Computed values

crystal; symmetry; system; functional; remark; substitution energy [eV]
L10 CoPt; P4/mmm; Pb substituting for Co, 1 in 16; r2SCAN meta-GGA; doubtful: it includes the strain energy of another functional's geometry; 1.06
orthorhombic Mg2PN3; Cmc2_1; substitutional Fe on the P site (FeP), on 1 of 6 sublattice sites; TM; doubtful: it includes the strain energy of another functional's geometry; 4.72
calcium metagermanate wollastonite; -; substitutional Se on the O site (SeO) (site 8 of 9), on 1 of 18 sublattice sites; HSE06 hybrid DFT; -; 3.79
orthorhombic FeY4Ge8; Pmm2; substitutional Ga on the Ge site (GaGe) (site 1 of 8), on 1 of 16 sublattice sites; DFT (PBEsol); -; 0.16
trigonal Cu2Rh; P-3m1; substitutional Fe on the Rh site (FeRh), on 1 of 9 sublattice sites; rev-vdW-DF2; doubtful: it includes the strain energy of another functional's geometry; -0.07
monoclinic PtSnSe4; C2/m; substitutional As on the Se site (AsSe) (next to 2 Pt and 1 Sn), on 1 of 24 sublattice sites; optB88-vdW; -; 0.83
tetragonal Pd5ScSi; P4/mmm; substitutional Ni on the Si site (NiSi), on 1 of 4 sublattice sites; r2SCAN+rVV10; -; 3.64
Zr4PtAg; P4/mmm; Cu substituting for Pt, 1 in 4; DFT (PBEsol); -; 1.75
rhombohedral Pb2IrLiO6; R3; substitutional Bi on the Pb site (BiPb) (site 2 of 2), on 1 of 8 sublattice sites; vdW-DF3-opt1; doubtful: it includes the strain energy of another functional's geometry; -0.53
tetragonal Al4NiPtRu2; P4mm; substitutional In on the Ru site (InRu) (14-fold site), on 1 of 8 sublattice sites; HSE06 hybrid DFT; -; 2.12
cubic PdSc2; Fd-3m; substitutional Lu on the Sc site (LuSc) (14-fold site), on 1 of 16 sublattice sites; HSE06 hybrid DFT; doubtful: it includes the strain energy of another functional's geometry; 0.08
monoclinic ZrO2; P21/c; Pt substituting for Zr, 1 in 8; r2SCAN+rVV10; doubtful: it includes the strain energy of another functional's geometry; 10.54
tetragonal Al4NiPt3; P4/mmm; substitutional Ag on the Pt site (AgPt) (14-fold site), on 1 of 12 sublattice sites; r2SCAN meta-GGA; -; 1.57
tetragonal In2AgAsS2; I-4m2; substitutional Te on the As site (TeAs), on 1 of 5 sublattice sites; SevenNet-l3i5 (machine-learned potential); -; 0.20
rhombohedral In4HgP4S; R3m; substitutional Sb on the S site (SbS), on 1 of 4 sublattice sites; PET-OMat-S (machine-learned potential); -; 1.52
WMo2Cr; F-43m; Cu substituting for Cr, 1 in 8; DFT (PBEsol); doubtful; 1.16
rhombohedral InCdSbSe; R3m; substitutional Al on the Cd site (AlCd), on 1 of 7 sublattice sites; DFT (PBEsol); doubtful; 0.38
tetragonal cadmium indate; I4_1/amd; substitutional W on the Cd site (WCd), on 1 of 4 sublattice sites; r2SCAN+D3(BJ)-ATM; -; 3.06
CaRh2GaSi; I4mm; Al substituting for Ga, 1 in 5; DFT (PBEsol); -; -0.03
monoclinic Ga9Zn2Ca3; C2/m; substitutional In on the Ga site (InGa) (12-fold site), on 1 of 18 sublattice sites; PET-OMat-S (machine-learned potential); -; 0.04
hexagonal BiCuSr; P-6m2; substitutional Sb on the Bi site (SbBi), on 1 of 8 sublattice sites; HSE06 hybrid DFT; -; -0.51
TiCu2Al; Fm-3m; Pt substituting for Cu, 1 in 16; HSE06 hybrid DFT; doubtful: it includes the strain energy of another functional's geometry; -2.10
2H-barium nickelate; -; substitutional Be on the O site (BeO), on 1 of 18 sublattice sites; r2SCAN+rVV10; -; 1.07
triclinic Cu2Zr2P3; P-1; substitutional Sb on the P site (SbP) (next to 4 Cu and 3 Zr), on 1 of 12 sublattice sites; WC; doubtful: it includes the strain energy of another functional's geometry; 2.01
monoclinic monocalcium aluminate; P2_1/m; substitutional Ce on the Ca site (CeCa), on 1 of 4 sublattice sites; r2SCAN meta-GGA; doubtful: it includes the strain energy of another functional's geometry; 1.81
monoclinic ReTa3S6Se2; Cm; substitutional P on the Se site (PSe), on 1 of 4 sublattice sites; MS0; doubtful: it includes the strain energy of another functional's geometry; 1.60
tetragonal Ga2Ru2La; I4/mmm; substitutional Pd on the Ru site (PdRu), on 1 of 10 sublattice sites; r2SCAN meta-GGA; -; -1.50
NbSe2; P63/mmc; Cu substituting for Nb (site 2 of 2), 1 in 12; HSE06 hybrid DFT; doubtful: it includes the strain energy of another functional's geometry; 4.14
trigonal V10Ge7; P-31m; substitutional Sb on the Ge site (Sb_{Ge}) (12-fold site), on 1 of 14 sublattice sites; PET-OMAD-S (machine-learned potential); -; 1.11
tetragonal Rh2NiS4; I4_1/amd; substitutional As on the S site (AsS), on 1 of 16 sublattice sites; r2SCAN meta-GGA; -; 0.68
famatinite (Cu3SbS4); -; substitutional Al on the Sb site (AlSb), on 1 of 4 sublattice sites; r2SCAN meta-GGA; -; -2.70
monoclinic Ta2YLaO8; C2; substitutional Zr on the Ta site (ZrTa) (site 1 of 2), on 1 of 4 sublattice sites; SCAN; doubtful: it includes the strain energy of another functional's geometry; 1.29